{"compound": "BC8 Si", "method": "r2SCAN", "nearest-neighbour Si–Si distance [angstrom]": 2.32}
{"compound": "Cs3KZn2F9", "space_group": "No. 164", "method": "r2SCAN", "first-neighbor distance r(Zn–F) [angstrom]": 1.94, "first-neighbor distance r(K–F) [angstrom]": 2.54, "first-neighbor distance r(Cs–F) [angstrom]": 3.01}